Computed values

Crystal  Space group  Theory  Result
ThPtSb  P4/nmm  PBE  formation energy -0.81 eV per atom
LiHCl2  P-421m, #113  r²SCAN  magnetic moment 0.00 μB per atom
La4Ge3  I-43d  r2SCAN+rVV10  magnetic moment 0.00 μB per atom
Cs6OTe2  Fm-3m, #225  the learned potential PET-MAD, at its own relaxed structure and not DFT's  volume, as a learned potential alone relaxes it 42.15 Å³ per atom; formation energy, as a learned potential alone relaxes it -1.255 eV per atom; energy above rivals, as a learned potential alone relaxes it -39 meV per atom